Calculated properties

| Compound | System | Theory | Remark | Shift of the electron barrier (positive if the effective work function rises) [eV] |
|---|---|---|---|---|
| interstitial oxygen in a stack of amorphous ZrO2 sandwiched between TiN(001) electrodes with 5.2 more O atoms per nm² | at interface 1, 1.9 Å away from the last atomic plane of the electrode, 8.6×10¹³ cm⁻² | r2SCAN | one site in one model; only its sign was checked against measurements | 0.07 |
| an O vacancy in a stack of orthorhombic Hf0.5Zr0.5O2 between TiN(111) electrodes with 5.6 more O per nm² | 3.8 Å from the electrode's outer plane at interface 2, in the orthorhombic Hf0.5Zr0.5O2, at a site bonded to 1 Hf + 2 Zr, 6.3×10¹³ per cm² | LAK | one site in one model; the oxide holds a little charge at the Fermi level; only its sign was checked against measurements | 0.02 |
| oxygen vacancy in a metal-insulator-metal structure with amorphous Al2O3 and W(110) electrodes | N = 8.8×10¹³ cm⁻², 1.3 Å from the electrode's outermost plane at interface 2, site with 1 Al and 3 W bonds | LAK | one site in one model; only its sign was checked against measurements | -0.05 |
| Si-for-Ti substitution in a monoclinic HfO2(010) stack with TiN(001) electrodes on both sides and 3.7 extra O per nm² | outermost electrode layer at interface 1, site coordinated by 5 N + 1 O, 9.4×10¹³ cm⁻² | r2SCAN | one site in one model; only its sign was checked against measurements | -0.07 |
| N_O in the W(110)/m-HfO2(010)/W(110) stack | N = 9.4×10¹³ cm⁻², 1.5 Å from the electrode's outermost plane at interface 1, site with 1 Hf and 2 W bonds | r2SCAN | one site in one model; the defect moves or rebonds away from this site; includes a wider rearrangement of the stack; only its sign was checked against measurements | 0.06 |
| V_O in an W(110)/a-SiO2/W(110) stack with 1.8 extra O atoms per nm² | in the a-SiO2 dielectric, 3.9 Å from the terminating plane of the electrode at interface 1, first shell of 2 Si, density per area 8.8×10¹³ cm⁻² | HSE06 | one site in one model; only its sign was checked against measurements | -0.06 |
| Mo on Al's site in a stack of amorphous Al2O3 between Mo(110) electrodes | 2.3 Å from the electrode's outer plane at interface 1, at a site bonded to 4 O, 8.9×10¹³ per cm² | HSE06 | one site in one model; the defect moves or rebonds away from this site; includes another atom's leaving its site; includes a wider rearrangement of the stack; only its sign was checked against measurements | -0.12 |
| interstitial oxygen in a stack of amorphous Ta2O5 sandwiched between TiN(001) electrodes with 5.2 more O atoms per nm² | at interface 1, 1.8 Å away from the last atomic plane of the electrode, 8.6×10¹³ cm⁻² | HSE06 | one site in one model; includes a wider rearrangement of the stack; only its sign was checked against measurements | 0.11 |
| Al on N's site in a stack of amorphous SiO2 between TiN(001) electrodes with 1.7 more O per nm² | 2.0 Å from the electrode's outer plane at interface 1, at a site bonded to 5 Ti, 8.6×10¹³ per cm² | LAK | one site in one model; the defect moves or rebonds away from this site; only its sign was checked against measurements | -0.31 |
| O site occupied by C in a stack of amorphous HfO2 between two Ti3AlC(001) contacts | outermost electrode layer at interface 1, site coordinated by 1 Al + 2 Hf, 7.2×10¹³ cm⁻² | LAK | one site in one model; the defect moves or rebonds away from this site; includes a wider rearrangement of the stack; another form of the defect shifts it differently; the oxide holds a little charge at the Fermi level; only its sign was checked against measurements | 0.15 |
| C_i in an amorphous-SiO2 stack bounded by Mo(110) electrodes, with 1.8 more O atoms per nm² | 8.9×10¹³ cm⁻² in the outer plane of the electrode at interface 1 | r2SCAN | one site in one model; includes a wider rearrangement of the stack; only its sign was checked against measurements | -0.10 |
| N on O's site in a stack of monoclinic HfO2(010) between Mo(110) electrodes with 5.6 more O per nm² | 4.5 Å from the electrode's outer plane at interface 1, in the monoclinic HfO2, at a site bonded to 3 Hf, 9.4×10¹³ per cm² | r2SCAN | one site in one model; only its sign was checked against measurements | 0.35 |
| F_O in the Pt(111)/m-HfO2(010)/Pt(111) stack | N = 9.4×10¹³ cm⁻², 2.4 Å from the electrode's outermost plane at interface 1, site with 2 Hf and 1 Pt bonds | LAK | one site in one model; run without spin; only its sign was checked against measurements | -0.14 |
| Ta vacancy in a stack of monoclinic HfO2(001) between TaC(001) electrodes | outermost electrode layer at interface 1, site coordinated by 5 C + 1 O, 7.5×10¹³ cm⁻² | PBEsol | one site in one model; only its sign was checked against measurements | 0.13 |
| C_O substitution in the TaN(001)/amorphous SiO2/TaN(001) sandwich containing 4.0 extra O per nm² | N = 8.0×10¹³ cm⁻², 2.3 Å from the electrode's outermost plane at interface 1, site with 1 Si and 1 Ta bonds | PBEsol | one site in one model; only its sign was checked against measurements | 0.19 |
| Cl_O substitution in the TaN(001)/amorphous HfO2/TaN(001) sandwich containing 4.8 extra O per nm² | N = 8.0×10¹³ cm⁻², 2.0 Å from the electrode's outermost plane at interface 1, site with 2 Hf and 1 Ta bonds | LAK | one site in one model; includes a wider rearrangement of the stack; only its sign was checked against measurements | -0.19 |
| N replacing O in amorphous Al2O3 between platinum (111) electrodes | N = 9.9×10¹³ cm⁻², 1.1 Å from the electrode's outermost plane at interface 1, site with 2 Al and 1 Pt bonds | HSE06 | one site in one model; the defect moves or rebonds away from this site; includes a wider rearrangement of the stack; another form of the defect shifts it differently; run without spin; only its sign was checked against measurements | -0.01 |
| oxygen vacancy in a metal-insulator-metal structure with amorphous SiO2 and Pt(111) electrodes | in the a-SiO2 dielectric, 3.8 Å from the terminating plane of the electrode at interface 1, first shell of 2 Si, density per area 9.9×10¹³ cm⁻² | r2SCAN | one site in one model; includes a wider rearrangement of the stack; only its sign was checked against measurements | 0.01 |
| an O vacancy in a stack of amorphous SiO2 between Ru(0001) electrodes with 1.1 more O per nm² | 1.8 Å from the electrode's outer plane at interface 2, at a site bonded to 2 Ru + 1 Si, 10.5×10¹³ per cm² | LAK | one site in one model; only its sign was checked against measurements | 0.32 |
| Si on Ru's site in a stack of amorphous HfO2 between Ru(0001) electrodes | outermost electrode layer at interface 1, site coordinated by 1 Hf + 9 Ru, 10.5×10¹³ cm⁻² | HSE06 | one site in one model; run without spin; only its sign was checked against measurements | -0.08 |
| F on O's site in a stack of amorphous HfO2 and amorphous SiO2 between TiN(001) electrodes with 1.7 more O per nm² | 2.1 Å from the electrode's outer plane at interface 2 (with the amorphous SiO2), at a site bonded to 1 Si + 1 Ti, 8.6×10¹³ per cm² | HSE06 | one site in one model; only its sign was checked against measurements | -0.28 |
| interstitial O in a stack of amorphous ZrO2 between Pt(111) electrodes | 3.7 Å inside the electrode from interface 1, 9.9×10¹³ per cm² | HSE06 | one site in one model; run without spin; only its sign was checked against measurements | -0.11 |
| Ti site occupied by Al in a stack of amorphous Al2O3 between two TiN(001) contacts | outermost electrode layer at interface 1, site coordinated by 5 N + 1 O, 8.6×10¹³ cm⁻² | LAK | one site in one model; only its sign was checked against measurements | -0.04 |